optB88-vdW predicts that INbP in P-6m2 (at 1 GPa) has a N(E) within ~0.2 eV of EF of 0.656 states/eV per atom. TPSS predicts that CoPtNi2Si4 in Pm has a N(E) within ~0.2 eV of EF of 0.283 states/eV per atom. optB88-vdW predicts that AlMoRu2 in Fm-3m has a N(E) within ~0.2 eV of EF of 0.973 states/eV per atom and a Fermi-surface average of vF of 2.383 10⁵ m/s. DFT (r2SCAN) gives Ag2Cu3NiSn2 in Pm a N(E) within ~0.2 eV of EF of 0.327 states/eV per atom. DFT (r2SCAN) predicts that As2FeMo in Pmn2_1 has a N(E) within ~0.2 eV of EF of 0.462 states/eV per atom, a spin polarization around the Fermi energy of -24.14 % and a highest spin magnetic moment among all atomic sites of 2.419 Bohr magnetons. SCAN gives Cu3Mg2O5 in I-4m2 a N(E) within ~0.2 eV of EF of 0.443 states/eV per atom, a spin polarization around the Fermi energy of -83.50 % and a highest spin magnetic moment among all atomic sites of 0.647 Bohr magnetons. DFT-PBEsol gives C2Hf5N3 in I4/mmm (uniaxial [001] strain of +2.4%) a N(E) within ~0.2 eV of EF of 0.242 states/eV per atom, an energy relative to the unstrained structure of 10.92 meV atom⁻¹ and an applied uniaxial stress (σ > 0 for tension) of 12.08 GPa. DFT-PBEsol gives Co4MoTi in F-43m a N(E) within ~0.2 eV of EF of 1.724 states/eV per atom. DFT-PBE gives NTa in P6_3/mmc a N(E) within ~0.2 eV of EF of 0.170 states/eV per atom and a Fermi-surface average of vF of 4.044 10⁵ m/s. SCAN gives Heusler AuCuZn2 in Fm-3m a N(E) within ~0.2 eV of EF of 0.234 states/eV per atom and a Fermi-surface average of vF of 14.01 10⁵ m/s. DFT-PBE gives ordered Hf0.5Ti0.5Si2 in Amm2 (uniaxial [001] strain of +1%) a N(E) within ~0.2 eV of EF of 0.219 states/eV per atom. DFT-PBEsol predicts that CN4Ti5 in I4/m (biaxially strained by +1.6% in the (001) plane) has a N(E) within ~0.2 eV of EF of 0.385 states/eV per atom, an energy relative to the unstrained structure of 9.150 meV atom⁻¹ and an average in-plane stress (tensile positive) of 9.734 GPa. r2SCAN+rVV10 predicts that GeLa in Pnma has a N(E) within ~0.2 eV of EF of 0.764 states/eV per atom. DFT (LDA) predicts that TiMo in Cmmm (+1.12% shear strain between [100] and [010]) has a N(E) within ~0.2 eV of EF of 1.066 states/eV per atom, a Fermi-surface average of vF of 4.934 10⁵ m/s, an energy relative to the unstrained structure of 0.294 meV atom⁻¹ and a shear stress of 0.555 GPa. DFT-PBE predicts that Co2MnPd in P4mm has a N(E) within ~0.2 eV of EF of 0.743 states/eV per atom, a Fermi-surface average of vF of 3.041 10⁵ m/s, a spin polarization around the Fermi energy of -51.41 % and a highest spin magnetic moment among all atomic sites of 3.513 Bohr magnetons. DFT-PBEsol gives CuNi3 in Pm-3m (at 4 GPa) (remark: doubtful) a N(E) within ~0.2 eV of EF of 1.153 states/eV per atom and a spin polarization around the Fermi energy of -53.91 %. DFT (r2SCAN) predicts that Se4TaW in P-6m2 (biaxially strained by +1% in the (0001) plane) has a N(E) within ~0.2 eV of EF of 0.396 states/eV per atom. DFT (LDA) gives Ti2PtCu in P4/mmm a N(E) within ~0.2 eV of EF of 1.278 states/eV per atom. DFT-PBEsol gives NiSi4TiZr2 in Pm ((010) in-plane biaxial strain of -3%, no out-of-plane cell relaxation) a N(E) within ~0.2 eV of EF of 0.515 states/eV per atom, an energy relative to the unstrained structure of 29.85 meV atom⁻¹ and an average in-plane stress (tensile positive) of -10.63 GPa. WC gives Co2Fe3Pd5 in C2/m a N(E) within ~0.2 eV of EF of 0.909 states/eV per atom, a spin polarization around the Fermi energy of -67.62 % and a highest spin magnetic moment among all atomic sites of 3.036 Bohr magnetons. DFT-PBEsol gives Ag3Co2CuSn2 in Amm2 (uniaxial [100] strain of +1.5%) a N(E) within ~0.2 eV of EF of 0.762 states/eV per atom, a spin polarization around the Fermi energy of -48.31 %, a highest spin magnetic moment among all atomic sites of 1.251 Bohr magnetons, an energy relative to the unstrained structure of 1.337 meV atom⁻¹ and an applied uniaxial stress (σ > 0 for tension) of 1.895 GPa. DFT-PBEsol predicts that Ir2Ti3W3 in Pmm2 (biaxially strained by +2.4% in the (001) plane) has a N(E) within ~0.2 eV of EF of 0.648 states/eV per atom, an energy relative to the unstrained structure of 28.14 meV atom⁻¹ and an average in-plane stress (tensile positive) of 12.02 GPa. DFT-PBEsol gives C2Zr3 in P6_3/mmc (at 2 GPa) a N(E) within ~0.2 eV of EF of 0.215 states/eV per atom. rev-vdW-DF2 gives TiPbS2Se2 in P3m1 (+1.5% biaxial strain in the (0001) plane) a N(E) within ~0.2 eV of EF of 0.301 states/eV per atom. WC gives AuIn in Pm-3m a N(E) within ~0.2 eV of EF of 0.439 states/eV per atom. SCAN gives RuPt in P-6m2 (at 6 GPa) a N(E) within ~0.2 eV of EF of 1.283 states/eV per atom and a Fermi-surface average of vF of 3.815 10⁵ m/s. DFT-PBE predicts that CCrNW in I-4m2 (at 6 GPa) has a N(E) within ~0.2 eV of EF of 0.619 states/eV per atom, a spin polarization around the Fermi energy of 17.94 % and a highest spin magnetic moment among all atomic sites of 1.892 Bohr magnetons. DFT (r2SCAN) gives Cd2LiRu in Fm-3m (with the lattice vectors of LiRuIn2) (remark: doubtful) a N(E) within ~0.2 eV of EF of 0.550 states/eV per atom. r2SCAN+rVV10 gives B11 AgZr in P4/nmm ((100) in-plane biaxial strain of -1.5%, no out-of-plane cell relaxation) a N(E) within ~0.2 eV of EF of 0.526 states/eV per atom and a Fermi-surface average of vF of 5.139 10⁵ m/s. revPBE+D3(BJ) gives Au3Bi3In2Sn in P3m1 (biaxially strained by +3% in the (0001) plane) a N(E) within ~0.2 eV of EF of 0.464 states/eV per atom. optB88-vdW gives NbSe4W in P-6m2 a N(E) within ~0.2 eV of EF of 0.479 states/eV per atom. PW91 predicts that In2AlNSb2 in Cm has a N(E) within ~0.2 eV of EF of 0.128 states/eV per atom.